First-principles data

zirconium titanate (ZrTiO4) (Cmmm), (100) in-plane biaxial strain of -2.4%, no out-of-plane cell relaxation | SevenNet-0+D3(BJ) (machine-learned potential) | strain energy per atom: 23.79 meV/atom | average of the two in-plane principal stresses (tension taken as positive): -14.27 GPa
NbMo (Cmmm), +1.5% biaxial strain in the (100) plane | SCAN | theoretical Eg: 0.00 eV
GaSc5N6 (P-6m2) | LDA | theoretical Eg: 0.89 eV
double perovskite ReSr2LiO6 (Fm-3m), +1% [111] uniaxial strain | PBE0 | theoretical direct band gap: 3.906 eV
Ti3HfO8 (Pmmm) | SevenNet-0 (machine-learned potential) | volume per atom: 11.2 Å^3/atom
AgTaO3 (R-3c) | PBE | theoretical Eg: 1.88 eV
Ga8P3NAs4 (R3m), +1.5% biaxial strain in the (0001) plane | PBEsol | strain perpendicular to the (0001) plane: -0.695 %
VTaO5 (P21/m), -3% [100] uniaxial strain | r2SCAN | largest Ta–ligand distance in the first coordination shell: 2.245 Å | average lateral strain: 0.434 %
Hg4S2SeTe (P3m1), P3m1 ordering, 10% unlike pairs | PW91 | theoretical Eg: 0.00 eV
InCdCuO3 (P3m1), 20 GPa | PBEsol | electronic density of states near the Fermi level (within about 0.2 eV): 0.262 states/eV per atom
NiPt3GeSi3 (Pm) | RPBE | electronic density of states near the Fermi level (within about 0.2 eV): 0.277 states/eV per atom
zirconium germanate (ZrGeO4) (R-3m), sheared by +3.6% between the [1-100] and [0001] axes | PET-MAD-S 1.6 (machine-learned potential) | strain energy per atom: 1.167 meV/atom | shear stress τ: 0.538 GPa